Computed values

At the HSE06 level, BaSrMgTeO6 in P4/nmm, no. 129 shows a calculated least direct gap of 4.19 eV.
According to HSE06+D3, K2PtTe2 in Immm, no. 71 has a calculated least direct gap of 2.26 eV, a calculated band gap with spin-orbit coupling of 1.34 eV, a density of 5.86 g/cm³ and an energy above competing phases of -49 meV/atom.
At the HSE06 level, Al2CS in R-3m shows a calculated least direct gap of 2.96 eV.
According to HSE06, Zn2Si2As3P in C2 has a calculated least direct gap of 1.78 eV and a calculated band gap with spin-orbit coupling of 1.73 eV.
According to HSE06, NaBeP in P63/mmc has a calculated least direct gap of 2.54 eV.
According to HSE06, YTa3O9 in P2_1/m, no. 11 has a calculated least direct gap of 5.09 eV and a calculated band gap with spin-orbit coupling of 4.89 eV.
According to HSE06, K5Te3 in I4/m has a calculated least direct gap of 1.00 eV.
According to HSE06, Gd3SbO3 in C2/m, no. 12 has a calculated least direct gap of 1.21 eV.
At the r²SCAN+U level, inverse spinel magnesium gallate in Imma, no. 74 shows a calculated least direct gap of 3.45 eV.
At the HSE06 level, KCrV2O7 in P2/c, no. 13 shows a calculated least direct gap of 3.38 eV, a density of 3.79 g/cm³ and an energy above competing phases of 28 meV/atom.
According to HSE06, K4Mg3H10 in I4/mmm, no. 139 has a calculated least direct gap of 4.83 eV.
At the HSE06 level, ZnAl2GeN4 in I-42m, no. 121 shows a calculated least direct gap of 4.20 eV and a calculated band gap with spin-orbit coupling of 4.19 eV.
According to HSE06, Cs2AgAlF6 in R-3m, no. 166 has a calculated least direct gap of 5.51 eV and a calculated band gap with spin-orbit coupling of 5.44 eV.
Experimentally, FeO (wüstite, NaCl type, Fm-3m) has a density of 5.7 g/cm³ (iron-deficient Fe1-xO). According to HSE06, FeO in C2/c has a calculated least direct gap of 2.29 eV, a density of 5.85 g/cm³ and an energy above competing phases of -11 meV/atom.
According to HSE06, LiNb6Cl19 in Pmma, no. 51 has a calculated least direct gap of 1.68 eV.
According to HSE06, cesium calcium phosphate in P2_1/m, no. 11 has a calculated least direct gap of 6.66 eV.
According to HSE06, ordered Mg0.75Zn0.25S in P-43m, no. 215 has a calculated least direct gap of 4.14 eV.
According to HSE06, Ca3Hf2O7 in Cmcm, no. 63 has a calculated least direct gap of 5.44 eV.
At the HSE06 level, CaMgTe2 in R-3m, no. 166 shows a calculated least direct gap of 3.17 eV.
According to HSE06, MgSb2Se4 in Cmc21 has a calculated least direct gap of 1.75 eV.
According to HSE06, rubidium hydroxide in Cmc2_1, no. 36 has a calculated least direct gap of 5.32 eV.
According to HSE06+D3, ordered Mg0.8Zn0.2Se in R3m, no. 160 has a calculated least direct gap of 3.16 eV, a density of 3.76 g/cm³ and an energy above competing phases of 82 meV/atom.
According to r²SCANh, wurtsalt ZnZrN2 has a calculated least direct gap of 3.85 eV and a density of 6.27 g/cm³.
At the r2SCAN level, InRuO4 in P21/c shows a calculated least direct gap of 0.70 eV and a calculated band gap with spin-orbit coupling of 0.61 eV.